At the rev-vdW-DF2 level, CH2OH adsorbed on Ni(111) shows a shortest C-Ni distance (adsorbate C, surface Ni) of 2.01 Å, a shortest O-Ni distance (adsorbate O, surface Ni) of 2.09 Å, a maximum C–H bond distance in the adsorbate of 1.12 Å, a C–O bond length in the adsorbate of 1.46 Å and an O–H bond length in the adsorbate of 0.98 Å.
According to rev-vdW-DF2, CH2CHNH2 adsorbed on Al/Ni-terminated NiAl(110) has a shortest C-Ni distance (adsorbate C, surface Ni) of 2.06 Å, a shortest N-Al distance (adsorbate N, surface Al) of 2.07 Å, a maximum C–H bond distance in the adsorbate of 1.10 Å, an intra-adsorbate C–C bond length of 1.42 Å, a C–N bond length in the adsorbate of 1.47 Å and a N–H bond length in the adsorbate of 1.03 Å.
At the rev-vdW-DF2 level, CO adsorbed on Ni-terminated δ-Ni2Si(100) (axes b < a < c) shows a shortest C-Ni distance (adsorbate C, surface Ni) of 1.77 Å and a C–O bond length in the adsorbate of 1.15 Å.
At the rev-vdW-DF2 level, CH2C(O)CHC(CH2)O adsorbed on Ni/Si-terminated NiSi(010) (axes b < a < c) shows a shortest C-Ni distance (adsorbate C, surface Ni) of 2.16 Å, a shortest O-Si distance (adsorbate O, surface Si) of 1.70 Å, a shortest C-Si distance (adsorbate C, surface Si) of 1.96 Å, a longest C–C bond in the adsorbed species of 1.48 Å and a maximum C–O bond distance in the adsorbate of 1.38 Å.